Computed values

## K2TmYO4 (P2/m)
HSE06 results
remark: 4f levels left out
calculated least direct gap: 5.65 eV

## CsKFe2Cl8 (C2/m)
r2SCAN+U+rVV10 results
calculated least direct gap: 2.81 eV

## RbWBr6 (C2/c)
HSE06 results
calculated least direct gap: 1.01 eV

## CdBeTe2 (P-4m2, tetragonal)
HSE06 results
calculated least direct gap: 2.50 eV
calculated band gap with spin-orbit coupling: 2.05 eV
calculated least direct gap with spin-orbit coupling: 2.20 eV

## Ca3P2 (P-3m1, trigonal)
HSE06 results
calculated least direct gap: 2.63 eV
calculated band gap with spin-orbit coupling: 1.95 eV

## KMgCl3·6H2O (C2/c, monoclinic)
r2SCAN results
calculated least direct gap: 5.93 eV

## K2CdHfS4 (P2/m)
HSE06 results
calculated least direct gap: 2.05 eV
calculated band gap with spin-orbit coupling: 1.92 eV
calculated least direct gap with spin-orbit coupling: 2.05 eV

## RbCeAgS3 (Cmcm, orthorhombic)
r2SCAN+rVV10 results
calculated least direct gap: 1.06 eV

## SrPdF6 (R-3, rhombohedral)
HSE06 results
calculated least direct gap: 4.43 eV
calculated band gap with spin-orbit coupling: 4.32 eV

## Sr4MoO6 (C2/c, monoclinic)
HSE06 results
calculated least direct gap: 1.83 eV

## Hg2VO3(PO4) (Cm, monoclinic)
HSE06 results
calculated least direct gap: 3.90 eV
calculated band gap with spin-orbit coupling: 3.34 eV
calculated least direct gap with spin-orbit coupling: 3.83 eV

## CsPaOSe2 (P21/m)
HSE06 results
calculated least direct gap: 3.08 eV
calculated band gap with spin-orbit coupling: 3.00 eV
calculated least direct gap with spin-orbit coupling: 3.03 eV